Within BEEF-vdW, SrMgZnAuGa2 (C2/m) (remark: doubtful: it includes the strain energy of another functional's geometry) is found to have an energy of mixing from SrMgZn2Ga2 and SrMgAu2Ga2 in the P-3m1 structure of 1.055 meV/atom.